Computed values

Q: What does r²SCAN-D4//ωB97X-D3(BJ) give for the gas-phase reaction Ga(C₂H₅)₂F + HF → Ga(C₂H₅)F₂ + C₂H₆ (remark: the same calculation in ωB97M-V missed its lab check on activation energies)?
A: The activation enthalpy at 298 K relative to the separated reactants on the singlet surface is 5.1 kJ/mol.

Q: What does r²SCAN-D4//ωB97X-D3(BJ) give for the gas-phase reaction TiF₄ + PH₃ → Ti(PH₂)F₃ + HF (remark: the same calculation in ωB97M-V missed its lab check on activation energies; the saddle lies below the separated products)?
A: The activation enthalpy at 298 K relative to the separated reactants on the singlet surface is 140.5 kJ/mol.

Task: estimate the r²SCAN-D4//ωB97X-D3(BJ) result for the ligand-exchange pathway from TaH₃F₂ + SiH₄ to TaH₄F + SiH₃F in the gas phase (remark: not checked against measurements; the saddle lies below the separated products).
Answer: activation enthalpy at 298 K relative to the separated reactants on the singlet surface 92.0 kJ/mol

Task: estimate the ωB97M-V//ωB97X-D3(BJ) result for the gas-phase reaction between Ti(CH₃)Cl₃ and atomic O yielding Ti(CH₂)Cl₃ and OH by abstraction (remark: this method missed its lab check on activation energies; a lower saddle may exist).
Answer: activation enthalpy ΔH‡ at 298 K for the triplet pathway from isolated reactants 24.5 kJ/mol

Task: estimate the PW6B95-D3(BJ)//ωB97X-D3(BJ) result for the gas-phase reaction BBr₂F + HF → BBrF₂ + HBr (remark: the same calculation in ωB97M-V missed its lab check on activation energies).
Answer: activation enthalpy at 298 K relative to the separated reactants on the singlet surface 43.2 kJ/mol

Task: estimate the PW6B95-D3(BJ)//ωB97X-D3(BJ) result for the gas-phase abstraction Rh(EtCp)(chd) + CH3 → Rh(cyclo[C(CH2CH2)CHCHCHCH])(chd) + CH4 (chd: 1,3-cyclohexadiene) (remark: the same calculation in ωB97M-V missed its lab check on activation energies).
Answer: ΔH‡ (298 K, doublet path, vs. separated reactants) 42.5 kJ/mol

Q: What does r²SCAN-D4//ωB97X-D3(BJ) give for the gas-phase protolysis Ni(CH2CHCH2)Cp + CH3C(O)OH → Ni(CH2CHCH2)(CH3C(O)O) + CpH (remark: the same calculation in ωB97M-V missed its lab check on activation energies; part of the path wasn't followed, so the barrier may be higher)?
A: The activation enthalpy at 298 K relative to the separated reactants on the singlet surface is 43.2 kJ/mol.

Task: estimate the r²SCAN-D4//ωB97X-D3(BJ) result for the gas-phase ligand exchange Rh(C2H4)2(acac) + Si2H6 → RhH(C2H4)2 + CH3C(O)CHC(CH3)OSiH2SiH3 (acac: acetylacetonate) (remark: not checked against measurements; the saddle lies below the separated products).
Answer: activation enthalpy at 298 K relative to the separated reactants on the singlet surface 79.5 kJ/mol

Task: estimate the PW6B95-D3(BJ)//ωB97X-D3(BJ) result for the gas-phase reaction SiBr₄ + HN(CH₃)₂ → SiBr₃N(CH₃)₂ + HBr (remark: the same calculation in ωB97M-V missed its lab check on activation energies).
Answer: activation enthalpy at 298 K relative to the separated reactants on the singlet surface 17.7 kJ/mol

Q: What does PBE0-D3(BJ)//ωB97X-D3(BJ) give for the gas-phase protolysis Hf(N(CH3)2)3Cp + CH3OH → Hf(N(CH3)2)3(CH3O) + CpH (remark: the same calculation in ωB97M-V missed its lab check on activation energies; part of the path wasn't followed, so the barrier may be higher)?
A: The activation enthalpy at 298 K relative to the separated reactants on the singlet surface is 43.0 kJ/mol.

Task: estimate the r²SCAN-D4//ωB97X-D3(BJ) result for the gas-phase abstraction B(CH3)3 + NH2 → B(CH2)(CH3)2 + NH3 (remark: the same calculation in ωB97M-V missed its lab check on activation energies).
Answer: ΔH‡ (298 K, doublet path, vs. separated reactants) 2.4 kJ/mol

Q: What does PBE0-D3(BJ)//ωB97X-D3(BJ) give for the gas-phase reaction Hf(CH3O)(MeCp)2(CH3) + SiH3NHSiH3 → Hf(N(SiH3)2)(CH3O)(MeCp)2 + CH4 (second reactant: a molecular model of an imide bridge; surface modeled: silicon nitride) (remark: not checked against measurements)?
A: The activation enthalpy at 298 K relative to the separated reactants on the singlet surface is 63.7 kJ/mol.

Q: What does PBE0-D3(BJ)//ωB97X-D3(BJ) give for the gas-phase abstraction reaction of ScBr₃ with GeH₃ to give ScBr₂ and GeH₃Br (remark: the same calculation in ωB97M-V missed its lab check on activation energies; the saddle lies below the separated products; a lower saddle may exist)?
A: The ΔH‡ (298 K, doublet path, vs. separated reactants) is -3.9 kJ/mol.

Q: What does r²SCAN-D4//ωB97X-D3(BJ) give for the gas-phase abstraction Cu(Me-amd) + H → Cu(CH3NC(CH2)NCH3) + H2 (Me-amd: N,N'-dimethylacetamidinate) (remark: the same calculation in ωB97M-V missed its lab check on activation energies)?
A: The ΔH‡ (298 K, doublet path, vs. separated reactants) is -1.4 kJ/mol.

Task: estimate the r²SCAN-D4//ωB97X-D3(BJ) result for the gas-phase ligand exchange Mo(CH2CHCH2)Cp(CO)2 + Al(C2H5)3 → Mo(C2H5)Cp(CO)2 + Al(CH2CHCH2)(C2H5)2 (remark: not checked against measurements).
Answer: activation enthalpy at 298 K relative to the separated reactants on the singlet surface 97.6 kJ/mol

Task: estimate the ωB97M-V//ωB97X-D3(BJ) result for the ligand-exchange pathway from InCl₃ + SiH₂I₂ to InCl₂I + SiH₂ClI in the gas phase (remark: not checked against measurements).
Answer: activation enthalpy at 298 K relative to the separated reactants on the singlet surface 23.0 kJ/mol

Task: estimate the r²SCAN-D4//ωB97X-D3(BJ) result for the gas-phase insertion MoHCp(CO)3 + SiCl2 → Mo(SiHCl2)Cp(CO)3 (remark: the same calculation in ωB97M-V missed its lab check on activation energies).
Answer: activation enthalpy at 298 K relative to the separated reactants on the singlet surface 18.9 kJ/mol

Task: estimate the r²SCAN-D4//ωB97X-D3(BJ) result for the gas-phase oxidative addition Ru(Me-amd)2(CO) + CH3OH → RuH(Me-amd)2(CH3O)(CO) (Me-amd: N,N'-dimethylacetamidinate) (remark: the same calculation in ωB97M-V missed its lab check on activation energies; part of the path wasn't followed, so the barrier may be higher).
Answer: activation enthalpy at 298 K relative to the separated reactants on the singlet surface 35.1 kJ/mol

Q: What does PW6B95-D3(BJ)//ωB97X-D3(BJ) give for the gas-phase protolysis Cu(dmap)2 + CH3CH(CH3)OH → Cu(CH3CH(CH3)O)(dmap) + Hdmap (Hdmap: 1-dimethylamino-2-propanol, dmap: 1-dimethylamino-2-propoxide) (remark: the same calculation in ωB97M-V missed its lab check on activation energies; the saddle lies below the separated products)?
A: The ΔH‡ (298 K, doublet path, vs. separated reactants) is -9.9 kJ/mol.

Task: estimate the r²SCAN-D4//ωB97X-D3(BJ) result for the gas-phase abstraction reaction of MoCl₄ with SiCl₃ to give MoCl₃ and SiCl₄ (remark: the same calculation in ωB97M-V missed its lab check on activation energies).
Answer: enthalpy change from separated reactants to the quartet-path TS at 298 K -2.6 kJ/mol

Task: estimate the CCSD(T)//ωB97X-D3(BJ) result for the gas-phase reaction TaFI₄ + HF → TaF₂I₃ + HI (remark: the same calculation in ωB97M-V missed its lab check on activation energies; its basis overbinds saddles with such heavy atoms, so the barrier is probably too low).
Answer: activation enthalpy at 298 K relative to the separated reactants on the singlet surface 5.4 kJ/mol

Q: What does PBE0-D3(BJ)//ωB97X-D3(BJ) give for the gas-phase protolysis Pt(MeCp)(CH3)3 + CH3CH2OH → Pt(CH3CH2O)(MeCp)(CH3)2 + CH4 (remark: the same calculation in ωB97M-V missed its lab check on activation energies)?
A: The activation enthalpy at 298 K relative to the separated reactants on the singlet surface is 162.1 kJ/mol.

Task: estimate the PW6B95-D3(BJ)//ωB97X-D3(BJ) result for the gas-phase reaction Hf(CH₃O)(NH₂)₃ + NH₃ → Hf(NH₂)₄ + CH₃OH (remark: the same calculation in ωB97M-V missed its lab check on activation energies; the saddle lies below the separated products).
Answer: activation enthalpy at 298 K relative to the separated reactants on the singlet surface 42.7 kJ/mol

Task: estimate the r²SCAN-D4//ωB97X-D3(BJ) result for the gas-phase abstraction Rh(acac)(cod) + CH3 → Rh(cyclo[CH2CH2CHCHCH2CHCHCH])(acac) + CH4 (acac: acetylacetonate, cod: 1,5-cyclooctadiene) (remark: the same calculation in ωB97M-V missed its lab check on activation energies).
Answer: ΔH‡ (298 K, doublet path, vs. separated reactants) 15.3 kJ/mol